1. dissociation of gaseous SnF₂(OH)₂ into SnF₂(OH) and OH: B2GP-PLYP-D3(BJ)//ωB97X-D3(BJ) (remark: not checked against measurements) bond dissociation energy at 0 K 3.67 eV
2. tantalum nitride [No. 187], Cl randomly substituted for N, 2.9 per 100 lattice sites, or 6% of the N sites: r2SCAN on PBEsol geometries approximate percentage of the projected density of states at EF on Ta atoms 98 %, approximate percentage of the projected density of states at EF on N atoms 2 %, approximate percentage of the projected density of states at EF on Cl atoms 0.0 %
3. lanthanum-doped tetragonal Hf₀.₅Zr₀.₅O₂ (space group P42/nmc) with La on 6.25% of its cation sites and compensating vacancies on 1.56% of its O sites, clamped to the polar phase's (001) plane at -3% biaxial strain, in its own lowest orientation, one quasi-random Hf15Zr15La2O63 cell: HSE06 on r2SCAN+rVV10 geometries (remark: the same calculation in r2SCAN+rVV10 missed its lab check; the tetragonal cell is distorted, and is tetragonal only on average) total energy difference with respect to the Pca2_1 ferroelectric film -14.0 meV per formula unit
4. ruthenium aluminide [No. 221], W diffusion via vacancies, on Al's site, paired with a vacancy of Al: PBEsol on r2SCAN geometries (remark: not checked against measurements; the vacancy wasn't relaxed in its final electronic state) solute–vacancy binding enthalpy at 0 K (positive when the pair is bound) -0.10 eV
5. wurtzite GaN with Y on 33.3% of the cation sites, (0001) film at -2% biaxial strain, one quasi-random Ga32Y16N48 cell: r2SCAN (remark: not checked against measurements) longitudinal wave velocity along the c axis at constant electric displacement 6.69 km s⁻¹
6. Sc–O bond cleavage in Sc(OH)F(H₂O)-OSc(OH)₂(H₂O) (a cluster model of Sc₂O₃) by HF₂⁻ in aqueous solution, 3 further explicit waters, etchant at 1 mol/L, a path on which the metal first binds the new group: ωB97M-V/SMD//B3LYP-D4 (remark: this method missed its lab check; includes the metal's uptake of water; the metal may hold too few waters; forms with a further bridge, which can be much lower, were left out) electronic energy of the reactant complex relative to the isolated reactants -153.5 kJ/mol, electronic energy of the Sc–F bond-forming first transition state with respect to the separated reactants -144.3 kJ/mol, Eel(INT1, bond intact, new non-water group on the metal) − Eel(separated reactants) -213.9 kJ/mol, electronic energy change from the separated reactants to the second transition state, in which a new Sc–F bond is formed -172.3 kJ/mol, electronic energy, with respect to the isolated reactants, of the second intermediate with the bond unbroken and a new group other than H2O bound to the metal centre -240.0 kJ/mol, relative electronic energy of TS3 (Sc-O scission, separated reactants set to zero) -186.0 kJ/mol
7. CoCp2 adsorbed on bare W(110), coverage 0.88 per nm², intact: vdW-DF2 (remark: the same calculation in r2SCAN+rVV10 missed its lab check; partly dissociated, with a bond stretched by over 18%) ΔE_ads (negative means binding) -2.46 eV
8. tetragonal tungsten disilicide, r2SCAN structure: PBEsol a-axis ρ₀λ figure of merit in the constant-mean-free-path approximation 52.8 ×10⁻¹⁶ Ω m², ρλ along the c axis at constant λ 40.3 ×10⁻¹⁶ Ω m², resistivity-mean free path product ρλ in the constant-λ approximation (from the orientationally averaged conductivity) 47.9 ×10⁻¹⁶ Ω m²
9. wurtzite GaN with Ca on 16.7% of the cation sites and Si on 16.7% of the cation sites, stress-free, one quasi-random Ga32Ca8Si8N48 cell, single domain: HSE06 (remark: the same calculation in r2SCAN+rVV10 missed its lab check; functionals disagree widely) d33 3.2 pm/V, d33,f piezo coefficient of a clamped thin film (c-axis direction) 1.86 pm/V
10. breaking of the Si–O linkage by HF in water for phosphosilicate glass modeled as the Si(OH)₃-OPO(OH)₂ cluster, 3 further explicit waters, etchant at 1 mol/L, associative path: DLPNO-CCSD(T)/CBS//B3LYP-D4 plus ωB97M-V/SMD solvation (remark: this method missed its lab check; the change with temperature is unreliable) lg(k/s⁻¹) per bond from Eyring theory at 80 °C and c(etchant) = 1 mol/L 5.8
11. SiC adsorbed on Si-terminated NbSi2(10-12): RPBE//rev-vdW-DF2 (remark: the same calculation in rev-vdW-DF2 missed its lab check) formation energy relative to CH₄(g), SiH₄(g) and H₂(g) 1.17 eV
12. bare Ru(0001), O atom (bonded to 3 Ru of the surface) of adsorbed atomic O, coverage 0.99 per nm²: r2SCAN+rVV10 bond length between adsorbate O and surface Ru 1.98 Å, vertical distance above the highest heavy atom of the adsorbate-free surface 1.1 Å
13. COOH(ads) → CO₂(ads) + H(ads) on Si-terminated RhSi(011) (MnP type, axes b < a < c): rev-vdW-DF2 (remark: this method missed its lab check) Ea from the adsorbed reactant 0.74 eV
14. C migration (outward) at CoSi₂(111) (Si termination), 2.0 C atoms/nm², from its most stable site up to 2.58 Å deep to that on the surface: r2SCAN+rVV10 on rescaled rev-vdW-DF2 geometries (remark: not checked against measurements; the thin clean slab is slightly more stable with its upper planes slid) overall ΔE‡ (no ZPE correction) 0.29 eV
15. AlN:Gd (16.7 cat%), layered hexagonal structure with the layers fixed flat, clamped to the wurtzite phase's (0001) plane at -1% biaxial strain, one quasi-random Al40Gd8N48 cell: r2SCAN (remark: not checked against measurements) a-axis length 3.200 Å, lattice constant c 4.924 Å
16. gaseous PO2⁻, singlet, anion of: phosphorus dioxide: ωB97X-D3(BJ) harmonic vibrational frequency of mode 1 of 3 (ascending order) 470 cm⁻¹, harmonic vibrational frequency of mode 2 of 3 (ascending order) 1103 cm⁻¹, harmonic vibrational frequency of mode 3 of 3 (ascending order) 1252 cm⁻¹